{"formula": "O vacancy decorated with 2 H atoms near the amorphous Al2O3/amorphous SiO2 interface", "case": "0.6 Å from interface 1 on the amorphous Al2O3 side", "xc": "r²SCAN", "remark": "one site in one model; the passivant doesn't stay bonded at the defect; includes a wider rearrangement of the stack; an unsure charge correction; its depth differs with its charge; the same calculation in HSE06 missed its lab check", "+4/+2 CTL referenced to the VBM of amorphous Al2O3 [eV]": 0.97}